Computed values

PBE0 run on F24K4RuSb3 [#47] finished: density = 3.22 g/cm3, decomposition energy ΔEd (compound minus competing phases) = 5 meV/atom
r2SCAN run on Ge2LaTeY2 [#59] finished: density = 6.10 g/cm3, cohesive energy per atom = 4.88 eV per atom, total density of states (TDOS) at EF = 0.516 per eV per atom
r2SCAN run on O7Tl2Zr2 [#227] finished: density = 7.94 g/cm3, decomposition energy ΔEd (compound minus competing phases) = 195 meV/atom, cohesive energy per atom = 5.42 eV per atom
r2SCAN run on PtTe [#194] finished: density = 12.24 g/cm3, decomposition energy ΔEd (compound minus competing phases) = 195 meV/atom, cohesive energy per atom = 4.16 eV per atom, total density of states (TDOS) at EF = 0.56 per eV per atom
r2SCAN+rVV10 run on AcSi2 [#191] finished: density = 6.68 g/cm3, decomposition energy ΔEd (compound minus competing phases) = 35 meV/atom, cohesive energy per atom = 5.09 eV per atom, total density of states (TDOS) at EF = 0.66 per eV per atom
r2SCAN run on ordered Hf0.5Zr0.5OSe [#4] finished: density = 7.72 g/cm3, decomposition energy ΔEd (compound minus competing phases) = 70 meV/atom, cohesive energy per atom = 6.42 eV per atom
r2SCAN run on AgCd2GaO4 [I-42m] finished: density = 6.53 g/cm3, decomposition energy ΔEd (compound minus competing phases) = 81 meV/atom, cohesive energy per atom = 3.64 eV per atom
r2SCAN run on Al2FeOsTa2 [#123] finished: density = 12.32 g/cm3, decomposition energy ΔEd (compound minus competing phases) = 240 meV/atom, cohesive energy per atom = 6.18 eV per atom, total density of states (TDOS) at EF = 0.63 per eV per atom
r2SCAN+D4 run on GaThSe3 [R-3] finished: density = 6.01 g/cm3, decomposition energy ΔEd (compound minus competing phases) = 198 meV/atom
r2SCAN+rVV10 run on As27Ga11Mg8Sn8 [#119] finished: density = 4.78 g/cm3, cohesive energy per atom = 3.30 eV per atom
r2SCAN+rVV10 run on Ba2HfO6Pd [#225] finished: density = 8.07 g/cm3, decomposition energy ΔEd (compound minus competing phases) = 12 meV/atom, cohesive energy per atom = 5.98 eV per atom
r2SCAN run on alpha-NaO3V [#15] finished: density = 2.92 g/cm3, decomposition energy ΔEd (compound minus competing phases) = -45 meV/atom, cohesive energy per atom = 5.36 eV per atom [measured: density 2.91 g/cm³ (α, monoclinic, single crystal, directly measured)]
r2SCAN run on Mg6O8Ti [#225] finished: density = 3.57 g/cm3, decomposition energy ΔEd (compound minus competing phases) = 32 meV/atom, cohesive energy per atom = 5.54 eV per atom
r2SCAN+rVV10 run on As6K3Ni5Zn [#44] finished: density = 5.16 g/cm3, decomposition energy ΔEd (compound minus competing phases) = 59 meV/atom, cohesive energy per atom = 3.56 eV per atom, total density of states (TDOS) at EF = 0.54 per eV per atom
r2SCAN+rVV10 run on Co2Ga4SiZn [#3] finished: density = 6.98 g/cm3, cohesive energy per atom = 3.74 eV per atom, total density of states (TDOS) at EF = 0.139 per eV per atom
r2SCAN run on CoNi3Si4 [#146] finished: density = 6.61 g/cm3, decomposition energy ΔEd (compound minus competing phases) = 63 meV/atom, cohesive energy per atom = 5.08 eV per atom, total density of states (TDOS) at EF = 0.22 per eV per atom
r2SCAN run on ordered AcGa0.5Al0.5O3 [#123] finished: density = 9.03 g/cm3, decomposition energy ΔEd (compound minus competing phases) = 2 meV/atom, cohesive energy per atom = 6.33 eV per atom
r2SCAN run on ordered Ni4Ga0.5Al0.5 [#123] finished: density = 8.60 g/cm3, decomposition energy ΔEd (compound minus competing phases) = 7 meV/atom, cohesive energy per atom = 4.64 eV per atom, total density of states (TDOS) at EF = 0.68 per eV per atom
r2SCAN run on LuZr2As3 [P-3m1] finished: density = 7.65 g/cm3, decomposition energy ΔEd (compound minus competing phases) = 28 meV/atom, cohesive energy per atom = 5.48 eV per atom, total density of states (TDOS) at EF = 0.30 per eV per atom
r2SCAN run on Al2Pt2Si [#164] finished: density = 9.98 g/cm3, decomposition energy ΔEd (compound minus competing phases) = 111 meV/atom, cohesive energy per atom = 5.45 eV per atom, total density of states (TDOS) at EF = 0.20 per eV per atom
r2SCAN run on Al3NiPd [#156] finished: density = 5.55 g/cm3, decomposition energy ΔEd (compound minus competing phases) = 21 meV/atom, cohesive energy per atom = 4.61 eV per atom, total density of states (TDOS) at EF = 0.23 per eV per atom
r2SCAN run on Ge3TaTi4 [#140] finished: density = 7.60 g/cm3, decomposition energy ΔEd (compound minus competing phases) = 23 meV/atom, cohesive energy per atom = 5.45 eV per atom, total density of states (TDOS) at EF = 0.67 per eV per atom
r2SCAN+rVV10 run on HfTe3 [#11] finished: density = 7.99 g/cm3, decomposition energy ΔEd (compound minus competing phases) = 15 meV/atom, cohesive energy per atom = 4.27 eV per atom, total density of states (TDOS) at EF = 0.30 per eV per atom
r2SCAN+rVV10 run on GaGe4RbSe10 [#7] finished: density = 4.16 g/cm3, decomposition energy ΔEd (compound minus competing phases) = 41 meV/atom, cohesive energy per atom = 3.43 eV per atom